First-principles data

With r2SCAN+rVV10//rev-vdW-DF2, we obtain for the reaction Ru(cymene)(tmm)* + O* → Ru(cymene)* + CH2C(CH2)CH2O* on Ru(0001) (cymene: p-cymene, tmm: trimethylenemethane) (remark: this method puts whole depositions too far uphill) a Δ_rE for separately adsorbed species of -1.83 eV. With rev-vdW-DF2, we obtain for the reaction Mo(C6H6)* + O* → Mo* + cyclo[CH(O)CHCHCHCHCH]* on Mo(111) (remark: this method puts whole depositions too far uphill) a Δ_rE for separately adsorbed species of 1.60 eV.